Simulation summary

HSE06 run on YCsSe₂ [R3m] finished: enthalpy of formation = -1.9 eV per atom
r2SCAN+SOC run on Sc₃Sb₂Se [Immm] finished: enthalpy of formation = -1.4 eV per atom
HSE06 run on PtRhRuMo [Pmmm] finished: enthalpy of formation = -0.2 eV per atom
LAK run on SrRa₂Br₆ [P6̄2m] (remark: doubtful: it includes the strain energy of another functional's geometry) finished: enthalpy of formation = -2.6 eV per atom
HSE06 run on SrVNO2 [Ima2] finished: enthalpy of formation = -2.1 eV per atom
PBEsol run on Nb₂CuO₆ [P1̄] (remark: not the ground state) finished: enthalpy of formation = -2.2 eV per atom
r2SCAN run on LiPtF6 [R-3] finished: enthalpy of formation = -1.7 eV per atom
LDA run on CaMgGa2Al [I-4m2] (remark: doubtful: it includes the strain energy of another functional's geometry) finished: enthalpy of formation = -0.4 eV per atom
LDA run on CuAl3As2S2 [P-4m2] finished: enthalpy of formation = -0.7 eV per atom
r2SCAN+rVV10 run on Cu₂NiNb [Pmmn] (remark: doubtful: it includes the strain energy of another functional's geometry) finished: enthalpy of formation = 0.0 eV per atom
LDA run on TaAgCu2 [P4/mmm] finished: enthalpy of formation = 0.1 eV per atom
MS2 run on La2PtO2 [I4/mmm] (remark: doubtful: it includes the strain energy of another functional's geometry) finished: enthalpy of formation = -2.6 eV per atom
HSE06 run on Be₃MgS₂Te₂ [Amm2] finished: enthalpy of formation = -0.8 eV per atom
PET-OMat-S (machine-learned potential) run on Al₂InSb₃ [Imm2] finished: enthalpy of formation = -0.1 eV per atom
MS2 run on AlKCs₂Cl₆ [Fm3̄m] (remark: doubtful: it includes the strain energy of another functional's geometry) finished: enthalpy of formation = -2.0 eV per atom
HSE06 run on V6PtGa [Pm-3] finished: enthalpy of formation = -0.4 eV per atom
r2SCAN+D4 run on CsAgH2I4 [I422] finished: enthalpy of formation = -0.5 eV per atom
PBEsol+D3(BJ) run on Zn₂LiNaK₂O₄ [Cm] (remark: doubtful: it includes the strain energy of another functional's geometry) finished: enthalpy of formation = -1.5 eV per atom
PBEsol run on TaGeSi [Cmmm] finished: enthalpy of formation = -0.4 eV per atom
HSE06 run on InHg₂AgSe₂S₂ [Fmm2] finished: enthalpy of formation = -0.4 eV per atom
PBEsol+D3(BJ) run on In₄MgAgLa [P4/mmm] finished: enthalpy of formation = -0.3 eV per atom
MS2 run on Sn₂NiCu₅ [I4/mmm] (remark: doubtful: it includes the strain energy of another functional's geometry) finished: enthalpy of formation = 0.0 eV per atom
LDA run on β-ZrSi [Cmcm] finished: enthalpy of formation = -1.0 eV per atom [experiment: ZrSi (phase not stated): formation enthalpy -154.9 kJ/mol]
PBEsol run on PbLi₂GeTeS₂Se [Cm] finished: enthalpy of formation = -0.7 eV per atom
PBEsol run on Zn₃CaSeTeS₂ [Pmm2] finished: enthalpy of formation = -0.9 eV per atom
HSE06 run on GdIrSi3 [I4mm] finished: enthalpy of formation = -0.9 eV per atom
r2SCAN+D3(BJ) run on ZrCu₂STe₂ [C2/m] (remark: doubtful: it includes the strain energy of another functional's geometry) finished: enthalpy of formation = -0.8 eV per atom
rev-vdW-DF2 run on HfAg₂BaSeS₃ [P1] finished: enthalpy of formation = -1.2 eV per atom
r2SCAN run on ThCaF₆ [Fm3̄m] finished: enthalpy of formation = -4.3 eV per atom
r2SCAN run on ZrY₂As₃ [I4/mmm] finished: enthalpy of formation = -1.6 eV per atom
optB86b-vdW run on Al4PSb3 [R3m] (remark: doubtful: it includes the strain energy of another functional's geometry) finished: enthalpy of formation = -0.2 eV per atom
LDA run on GaZnMo₄C₂ [P6̄m2] finished: enthalpy of formation = -0.1 eV per atom